Calculated properties

At the r2SCAN level, ScTiIrGa [P4mm] shows an interband ε2 (0.5 eV) of 48, an interband ε2 (0.75 eV) of 39, an interband ε2 (1 eV) of 30, an interband ε2 (1.25 eV) of 33, an interband ε2 (1.5 eV) of 29 and an interband ε2 (2 eV) of 22.
According to r2SCAN, La2NiAg [P4/mmm] has an interband ε2 (0.5 eV) of 35, an interband ε2 (0.75 eV) of 18, an interband ε2 (1 eV) of 17, an interband ε2 (1.25 eV) of 14, an interband ε2 (1.5 eV) of 18 and an interband ε2 (2 eV) of 17.
At the r2SCAN level, NH4AgCl3 [P-4m2] shows an interband ε2 (3 eV) of 0.12 and an interband ε2 (5 eV) of 0.04.
According to r2SCAN, ZrCo2Ga3 [P6/mmm] has an interband ε2 (3 eV) of 12 and an interband ε2 (5 eV) of 12.